First-principles data

At the the study of adsorption in BEEF-vdW (on RPBE's structures) level, the (31-2) surface of Y4HfN5 (space group C2/m) (slab: large) shows a σ_BEEF-vdW(ΔE_ads(H)) of 0.22 eV.